Calculated properties

Task: estimate the rev-vdW-DF2//r2SCAN+rVV10 result for the reaction Hf(NMe2)4 → C8H23HfN4* + H* (by C-H scission; Hf(NMe2)4 = tetrakis(dimethylamido)hafnium) at a full inhibitor layer of bis(dimethylamino)dimethylsilane (bound by SiMe2(NMe2)2 → SiC6H17N2* + ½ H2; 1.9 per nm²) on clean Ru(0001) (1.57 nm² cell) (remark: not checked against measurements; the inhibitors move aside, over an unknown barrier).
Answer: ΔE‡ relative to the separated reactants 0.81 eV, activation energy E_a referenced to the adsorbed state 1.39 eV, transition-state destabilization by the inhibitor (positive if raised), inhibited minus uninhibited surface at their respective best sites 3.64 eV and reaction energy before product desorption, relative to the separated reactants 0.16 eV

Task: estimate the optB88-vdW//r2SCAN+rVV10 result for the reaction [C2H5O]* + Hf(NMe2)4 → NMe2* + [C2H5O]Hf(NMe2)3 (Hf(NMe2)4 = tetrakis(dimethylamido)hafnium) at a full inhibitor layer of ethanol (bound by EtOH → C2H5O* + ½ H2; 6.7 per nm²) on clean TiN(100) surface (1.78 nm² cell) (remark: not checked against measurements; from a constrained structure, not a true saddle).
Answer: ΔE‡ relative to the separated reactants 3.66 eV and activation energy E_a referenced to the adsorbed state 4.41 eV

Task: estimate the rev-vdW-DF2//r2SCAN+rVV10 result for the reaction O-[C4H12NSi]* + MoCp2H2 → O-MoH(C5H5)2* + [C4H12NSi]H (MoCp2H2 = bis(cyclopentadienyl)dihydridomolybdenum) at a full inhibitor layer of bis(dimethylamino)dimethylsilane (bound by SiMe2(NMe2)2 + H* → SiC4H12N* + C2H7N; 1.8 per nm²) on amorphous Al2O3 with 7.2 OH per nm² (1.11 nm² cell) (remark: not checked against measurements; from a constrained structure, not a true saddle; one patch of a glass that a learned potential made; the slab has a lower form; the true top may be higher).
Answer: ΔE‡ relative to the separated reactants 2.54 eV and activation energy E_a referenced to the adsorbed state 3.08 eV

Q: What does rev-vdW-DF2//r2SCAN+rVV10 give for the reaction O-H* + Si2Cl6 → O-Si(SiCl3)Cl2* + HCl at a full inhibitor layer of (dimethylamino)trimethylsilane (bound by SiMe3(NMe2) + H* → SiC3H9* + C2H7N; 2.8 per nm²), less one molecule per cell, on amorphous SiO2 with 4.1 OH/nm² (1.45 nm² cell) (remark: not checked against measurements; one patch of a glass that a learned potential made; the slab has a lower form)?
A: The ΔE‡ relative to the separated reactants is 0.75 eV, the activation energy E_a referenced to the adsorbed state is 1.25 eV, the transition-state destabilization by the inhibitor (positive if raised), inhibited minus uninhibited surface at their respective best sites is 0.63 eV, the reaction energy before product desorption, relative to the separated reactants is -0.11 eV and the reaction energy to the fully separated products, referenced to the separated reactants is 0.16 eV.

Task: estimate the optB88-vdW//r2SCAN+rVV10 result for the reaction [C2F3O2]* + HfCl4 → Cl* + [C2F3O2]HfCl3* at a full inhibitor layer of CF3COOH (bound by CF3COOH → C2O2F3* + ½ H2; 6.1 per nm²), less one molecule per cell, on clean Cu(111) (1.48 nm² cell) (remark: not checked against measurements; the top may be a constrained point on the way into the layer).
Answer: ΔE‡ relative to the separated reactants -0.28 eV

Task: estimate the rev-vdW-DF2//r2SCAN+rVV10 result for the reaction O-H* + HfCp2Cl2 → O-Hf(C5H5)2Cl* + HCl (HfCp2Cl2 = dichlorobis(cyclopentadienyl)hafnium) at a full inhibitor layer of acetylacetone (enol) (bound by Hacac + OH* → C5H7O2* + H2O; 3.3 per nm²), less one molecule per cell, on amorphous HfO2 with 6.7 OH per nm² (1.19 nm² cell) (remark: not checked against measurements; a higher saddle may lie on the way; from a constrained structure, not a true saddle; one patch of a glass that a learned potential made; the true top may be higher).
Answer: ΔE‡ relative to the separated reactants 2.75 eV, activation energy E_a referenced to the adsorbed state 3.33 eV and transition-state destabilization by the inhibitor (positive if raised), inhibited minus uninhibited surface at their respective best sites 3.09 eV

Task: estimate the optB88-vdW//r2SCAN+rVV10 result for the reaction [C11H19O2]* + Mo(CO)6 → [C11H19O2]Mo(CO)5* + CO at a full inhibitor layer of 2,2,6,6-tetramethyl-3,5-heptanedione (enol) (bound by Hthd + NH2* → C11H19O2* + NH3; 1.7 per nm²), less one molecule per cell, on a-Si3N4 slab terminated by NH2 (4.3 nm⁻²) and NH (4.3 nm⁻²) (1.16 nm² cell) (remark: not checked against measurements; its edge-sharing tetrahedra may be unusually reactive; one patch of a glass that a learned potential made; the reference layer relaxed to a lower form; the slab has a lower form).
Answer: ΔE‡ relative to the separated reactants 0.75 eV, activation energy E_a referenced to the adsorbed state 1.60 eV, reaction energy before product desorption, relative to the separated reactants 0.16 eV and reaction energy to the fully separated products, referenced to the separated reactants 0.52 eV

Task: estimate the r2SCAN+rVV10 result for the reaction HfCp(NMe2)3 → C11H22HfN3* + H* (by C-H scission; HfCp(NMe2)3 = (cyclopentadienyl)tris(dimethylamido)hafnium) at a full inhibitor layer of CF3COOH (bound by CF3COOH → C2OF3* + O* + ½ H2; 3.4 per nm²), less one molecule per cell, on clean W(110) (1.48 nm² cell) (remark: not checked against measurements).
Answer: ΔE‡ relative to the separated reactants -1.41 eV, activation energy E_a referenced to the adsorbed state 0.05 eV and transition-state destabilization by the inhibitor (positive if raised), inhibited minus uninhibited surface at their respective best sites 1.81 eV